LDA predicts that trigonal Ga3P2As (space group #156) has a calculated smallest direct gap of 1.018 eV.
SevenNet-l3i5 (machine-learned potential) gives monoclinic InGa3P2Sb2 (space group #6) an elastic Debye temperature of 244.8 K.
HSE06 predicts that Ti2Mo (space group Fmmm) (on the lattice of V2Mo) has a density of states within about 0.2 eV of the Fermi level of 1.024 states/eV per atom and a mean Fermi velocity of 3.936 10⁵ m/s.
PBEsol predicts that trigonal SrNiTeO6 (space group #149) (+2.4% biaxial strain in the (0001) plane) has an energy relative to the unstrained cell of 12.06 meV/atom and a mean in-plane stress, positive in tension of 6.010 GPa.